Simulation summary

NbWSe3Te (space group P3m1), Ta substituting for Nb, 1 in 4 / PET-OMat-S (machine-learned potential) (remark: doubtful: it includes the strain energy of another functional's geometry) / substitutional energy: 0.20 eV
SnGeBi4Te8 (space group C2/m) / HSE06@PBE / computed direct band gap: 0.691 eV
3R-MoSSe, two-dimensional (2D) nanosheet, 2 monolayers / DFT (LDA) / energy of cleavage: 0.35 J m⁻²
Mg2ZnO3 (space group P-3m1), Cu substituting for Zn, 1 in 6 / DFT-PBEsol / computed energy gap between occupied and unoccupied states: 0.401 eV